Calculated properties

| compound | case | functional | remark | Franck–Condon shift dFC in charge state +2, from the geometry of charge state +3 [eV] |
|---|---|---|---|---|
| monoclinic HfO2 | defect pair of a C-on-O substitution and a H interstitial, 3-fold Hf-coordinated O site, mean distance 2.08 Å, total magnetic moment 0 μB for q = +3 and 1 μB for q = +2, metastable configuration for q = +3 | HSE06 hybrid DFT | it has rearranged away from the named sites; one charge is never the lowest (negative U); from an extrapolated curve; such values missed their lab check | 3.87 |